{"compound": "C18H12N4", "space_group": "#2", "method": "HSE06+D3", "computed lowest direct bandgap [eV]": 2.337}